First-principles data

We ran r2SCANh on Sr23CaSn4O32 [Cmmm] and found that its net spin moment is 0.00 Bohr magnetons per atom.

When LaPt2Al3 [C2/m] is calculated with DFT (r2SCAN), the net spin moment is 0.00 Bohr magnetons per atom.

When CrGe53 [F-43m] is calculated with DFT (r2SCAN), the net spin moment is 0.00 Bohr magnetons per atom.

When LaAu4 [I4/mmm] is calculated with DFT (r2SCAN), the net spin moment is 0.00 Bohr magnetons per atom.

When La5Ir2Hg2 [Cmce] is calculated with DFT (r2SCAN), the net spin moment is 0.00 Bohr magnetons per atom.

When La3Au3Bi4 [I-43d] is calculated with DFT (r2SCAN), the net spin moment is 0.00 Bohr magnetons per atom.

We ran DFT (r2SCAN) on Ta3Ru4Cu [Pmmm] and found that its net spin moment is 0.00 Bohr magnetons per atom.

When CaH (calcium monohydride) [P4/nmm] is calculated with r2SCAN+rVV10, the net spin moment is 0.00 Bohr magnetons per atom.